DFT results

crystal  case  functional  remark  vacuum level with the adsorbate relative to that of the adsorbate-free surface [eV]
OH-terminated α-cristobalite SiO2(101) bearing 4.9 single Si–OH groups per square nanometer  adsorbed product of the step Hf-O-H* + SiH3(NiPr2) → Hf-O-SiH3* + HNiPr2 (earlier: HfCl4 binds at O-H and loses Cl as HCl, then H2O replaces the grafted group's Cl with OH, releasing HCl (three times)), areal coverage of 0.61 per square nanometer  r²SCAN on r²SCAN+rVV10 geometries  the product may have lower forms  -0.28